Simulation summary

r²SCAN predicts that the point defect Sb_Ga in zinc-blende GaAs (neutral) (remark: rough, as its electronic state depends on the k-points) has a minimum antimony–arsenic separation r_min of 2.71 Å, a Sb–As stretching force constant for the nearest As atom of 5.8 eV/Å², a Sb–As distance (2nd to 4th nearest As atoms) of 2.75 Å and a k_stretch(Sb–As) for the 2nd–4th closest As atoms to Sb of 4.2 eV/Å².

r²SCAN predicts that the point defect Sb_B in zinc-blende BAs (charge +1, 1 unpaired electron) has a minimum antimony–arsenic separation r_min of 2.49 Å, a Sb–As stretching force constant for the nearest As atom of 12.2 eV/Å², a Sb–As distance (2nd to 4th nearest As atoms) of 2.50 Å and a k_stretch(Sb–As) for the 2nd–4th closest As atoms to Sb of 10.2 eV/Å².